First-principles data

transition-state theory on rev-vdW-DF2//r2SCAN+rVV10 gives the reaction O-H* + SiMe2(NMe2)2 → O-SiMe2(NMe2)* + HNMe2 (SiMe2(NMe2)2 = bis(dimethylamino)dimethylsilane) on methylated amorphous SiO2 (a model of SiOCH), with 2.8 Si-CH3 and 1.4 OH per nm² (1.45 nm² cell, gas at 10 Pa) (remark: this method missed its lab check on sticking probabilities; one patch of a glass that a learned potential made; the slab may have a lower form) an E$_a$(from adsorbed state, 250 °C) in the Arrhenius rate law of 0.64 eV, a log10 of the rate constant from the adsorbed state in s⁻¹ at 250 °C of 4.9, a log10 of the rate constant of the reverse reaction in s⁻¹ at 250 °C of 0.1 and a log10 of the reaction probability per impingement at T = 250 °C of -5.9.